DFT results

compound; functional; R_Si–Cl (reacting bond in reactant 1) [angstrom]; Mayer bond order of the reacting Si-Cl bond in the first reactant; Hirshfeld atomic charge on silicon in reactant 1 [e]
abstraction reaction SiHCl3 + GeH3 → SiHCl2 + GeH3Cl in the gas phase; ωB97X-D3(BJ); 2.03; 1.22; 0.35